Calculated properties

With r²SCAN+rVV10, we obtain for the reaction O-H* + CoCp(CO)2 → O-Co(CO)2* + CpH (CoCp(CO)2 = dicarbonyl(cyclopentadienyl)cobalt) on Cu2O(100) surface bearing 5.6 bridging OH groups per nm², representing the native oxide of copper (1.43 nm² of surface per supercell) (remark: not checked against measurements) a ΔE_rxn (separated reactants → adsorbed products) of 0.22 eV and a reaction energy from the separated reactants to the separated products, with the surface annealed of 0.69 eV.
With detailed balance with unit sticking on optB88-vdW//rev-vdW-DF2, we obtain for AlF2I adsorbed on the Al/Co-terminated CoAl(110) surface (remark: the same calculation in rev-vdW-DF2 missed its lab check on binding energies; a pose with a barely broken bond is lower; some starts fell apart, so it may be short-lived) a lg(k_des/s⁻¹) at T = 200 °C of -2.7, a lg(k_des/s⁻¹) at T = 300 °C of 0.8 and a lg(k_des/s⁻¹) at T = 400 °C of 3.2.
Calculations on the product complex of the gas-phase ligand exchange GeCl4 + Zn(C2H5)2 → GeCl3CH2CH3 + Zn(C2H5)Cl (singlet) with PBE0-D3(BJ)//ωB97X-D3(BJ) (remark: not checked against measurements) yield an enthalpy at 298 K with respect to the infinitely separated reactants of -153.4 kJ mol⁻¹.
Calculations on an O atom (bonded to 4 In; 3.44 Å from the defect) at interstitial H (charge -1; as H on metal; nearest metals In at 2.0 Å, In at 2.0 Å, In at 2.7 Å, In at 3.1 Å and In at 3.2 Å) in amorphous In-Zn-O with In:Zn = 5:1 with DFT-r2SCAN (remark: such values missed their lab check; a learned potential made the glass; usually not the lowest form at this charge; includes a lasting rearrangement of the glass) yield a C_Q (e²qQ/h) of ¹⁷O of -2.44 MHz and an EFG asymmetry parameter η of 0.66.